First-principles data

A W atom occupying a Cd lattice site in zincblende cadmium(II) sulfide [F-43m] was studied in r²SCAN, where its d_min(W–S), q = +4 equals 2.19 Å and its W dopant offset from the lattice site at q = +4 equals 0.02 Å.